When the added Ga atom (originally bonded to 6 F) carrying 1 CH3 (the surface has 1 F fewer) on GaF3(01-12) carrying one additional GaF3 formula unit (simulation cell with a 2.01 nm² cross-section parallel to the surface) is calculated with r²SCAN+rVV10, the Ga Bader charge is 1.83 e, the Q_Bader(ligands, total) is -0.25 e, the distance the Ga atom is displaced outwards is 0.17 angstrom, the shortest Ga–surface bond length is 1.94 angstrom and the number of bonds anchoring the gallium atom to the surface that remain is 4. When a top Ga atom (originally bonded to 3 F and 2 O) carrying 3 OCH3 (the surface has 3 F fewer) on fluorinated β-Ga2O3(010), with 11.6 F per nm² (1.37 nm² cell) is calculated with r²SCAN+rVV10 (remark: a state may be metastable; the surface is metastable, as it has a lower form), the Ga Bader charge is 2.00 e, the Q_Bader(ligands, total) is -1.86 e, the distance the Ga atom is displaced outwards is 0.04 angstrom, the shortest Ga–surface bond length is 1.85 angstrom and the number of bonds anchoring the gallium atom to the surface that remain is 2.